With r²SCAN+rVV10, we obtain for Ac5GaTe4 (I4/m) a ρ of 7.66 g/cm^3, a decomposition energy ΔE_d (compound minus competing phases) of 3 meV atom⁻¹, an energy of cohesion of 4.81 eV atom⁻¹ and a N(E_F) of 0.39 per eV per atom.